r2SCAN+U gives MoO<sub>8</sub>P<sub>2</sub>Pb (C2/c) a principal component of the electric field gradient at the lead site of 9.07 ×10²¹ V/m², an asymmetry parameter η of the Pb EFG tensor of 0.83, a principal component of the electric field gradient at the molybdenum site of -6.03 ×10²¹ V/m², an asymmetry parameter η of the Mo EFG tensor of 0.73, an unsigned quadrupole coupling constant (QCC) of Mo of 3.21 MHz and a frequency of the uppermost Mo NQR line of 0.888 MHz.
r²SCAN gives Ba<sub>2</sub>Pd<sub>7</sub> (R-3m) a width of the photon-energy range with hyperbolic dispersion of 0.00 eV and an avg. Im ε<sub>inter</sub> for λ from 800 to 2500 nm of 30.
r²SCAN gives AgPd<sub>3</sub>Sr<sub>2</sub>Zn<sub>4</sub> (P-4m2) a mean Bader atomic volume of strontium of 19.0 Å³, a mean Bader atomic volume of palladium of 24.6 Å³, a mean Bader atomic volume of silver of 22.3 Å³ and a mean Bader atomic volume of zinc of 16.8 Å³.
r²SCAN predicts that Ag2UW2O10 (Pnma) has an effective electron mass in the b direction of 5.2 m_0 and an electron mass parallel to the a-axis of 37 m_0.
r2SCAN shifted to the HSE06 gap predicts that Sr4CeHfO8 (P2/m) has an energy at which direct absorption first reaches 1 per micrometre of 4.64 eV, a computed onset–gap separation (E<sub>onset</sub> − E<sub>gap</sub>) of 0.29 eV, an energy at which direct absorption first reaches 10 per micrometre of 5.21 eV, an α<sub>direct</sub> at λ = 589 nm of 0.00 per μm and a limiting efficiency of a 0.5-micrometre-thick solar cell based on the direct absorption spectrum of 0.0 %.
r2SCAN+U predicts that Ba<sub>2</sub>FeLaO<sub>5</sub> (P2<sub>1</sub>/c) has an effective electron mass in the b direction of 5.3 m_0, an effective mass of conduction electrons along a direction inclined 13° to the reciprocal lattice vector a* of 24 m_0 and a m<sub>e</sub>* at 13° from c of 42 m_0.
r2SCAN+rVV10 gives CsNa2Bi (Pmmn) an electron mass parallel to the a-axis of 0.099 m_0, a c-axis electron effective mass of 0.11 m_0 and an effective electron mass in the b direction of 0.15 m_0.
r2SCAN+U+rVV10 gives KTiI3 (P1) a Ti–I nearest-neighbor distance of 2.91 Å and a K–I nearest-neighbor distance of 3.46 Å.